Formula & Case & Method & Remark & C_Q(¹⁷O) [MHz] & Asymmetry parameter η of the electric field gradient tensor \\
\hline
underdense amorphous InGaZnO$_{4}$ of density 5.53 g/cm³ & O atom (bonded to 1 Ga and 2 Zn; to 1 Ga and 3 Zn without the defect; 3.55 Å from the defect) at interstitial H (charge +1; as a hydroxyl; nearest metals In at 2.5 Å, Zn at 2.6 Å, Zn at 2.8 Å, Ga at 2.9 Å and Zn at 3.2 Å) & r²SCAN & such values missed their lab check; a learned potential made the glass; the sign means little, as η is near 1 & 3.10 & 0.94 \\